First-principles data

RPBE//r²SCAN+rVV10 run on initially clean monoclinic ZrO2(-111) with 6.8 HBr per nm² adsorbed, reaction HBr(g) → HBr(surface, split or whole), simulation cell with a 1.33 nm² cross-section parallel to the surface (remark: not checked against measurements; a rebuilt layer, which a real surface needn't reach) finished: mean reaction energy (from 5.3 per nm² up to this coverage) = 0.48 eV
RPBE//r²SCAN+rVV10 run on 4H-SiC(0001), with one H on each top Si atom, after replacing 1.0 H per nm² by Br, reaction H(surface) + 1/2 Br2(g) → Br(surface) + 1/2 H2(g), 0.98 nm² cell (remark: r2SCAN+rVV10 missed its lab check on metals; on the hexagonally stacked one of this polytype's two terraces) finished: mean reaction energy (from zero up to this coverage) = -1.04 eV
HSE06//r²SCAN+rVV10 run on diamond(111), with one H on each top C atom, after adsorbing 4.6 H per nm², reaction 1/2 H2(g) → H(surface), simulation cell with a 0.88 nm² cross-section parallel to the surface (remark: r2SCAN+rVV10 missed its lab check on metals; a rebuilt layer, which a real surface needn't reach) finished: mean reaction energy (from zero up to this coverage) = 0.83 eV, mean reaction energy (from 2.3 per nm² up to this coverage) = 0.52 eV
RPBE//r²SCAN+rVV10 run on GaN(10-10), with one NH2 on each top Ga and one H on each top N, after adsorbing 1.0 HCl per nm², reaction HCl(g) → HCl(surface, split or whole), 0.99 nm² cell (remark: not checked against measurements) finished: mean reaction energy (from zero up to this coverage) = -1.02 eV